{"formula": "AlCTi2 MAX phase", "case": "+1.5% equibiaxial strain in (10-10)", "xc": "PBEsol+DMFT", "largest long-lived d-shell local moment in the paramagnetic state [μ_B]": 0.049, "largest instantaneous d-shell moment m_inst [μ_B]": 1.552, "effective mass enhancement": 1.107}